Simulation summary

According to DFT-LDA, an As_{Ga} center in GaInO3 II (1 of 6 replaced) (remark: doubtful: it includes the strain energy of another functional's geometry) has a substitution energy of 3.3 eV.
According to hybrid DFT (HSE06), a Br_{O} center in O4SiZn2-II (1 of 16 replaced) has a substitution energy of 5.6 eV.
At the DFT (PBEsol) level, Y substituting for Sc in Sc3IrO6 in R-3 (1 in 12) shows a substitution energy of 0.1 eV.
According to r2SCAN+D3(BJ), a Mo_{Ge} center in rutile GeO2 in P4_2/mnm (1 of 16 replaced) (remark: doubtful: it includes the strain energy of another functional's geometry) has a substitution energy of 0.2 eV.
According to r2SCAN+rVV10, a Mg_{Tl} center in CuPSe3Tl in P2_1/c (1 of 8 replaced) (remark: doubtful: a missing or small moment may come from starting with too little spin, or none) has a substitution energy of 1.0 eV.
At the DFT (r2SCAN) level, a Nb_{Rh} center in L12 Rh3Ta in Pm-3m (1 of 24 replaced) shows a substitution energy of 1.0 eV.
According to DFT (r2SCAN), a Pd_{Ni} center (site 2 of 2) in InNi6Sn in P-6m2 (1 of 18 replaced) has a substitution energy of -0.2 eV.
According to hybrid DFT (HSE06), a Sb_{Sn} center (site 1 of 2) in CdSn3Te4 in P4/mmm (1 of 12 replaced) has a substitution energy of 0.8 eV.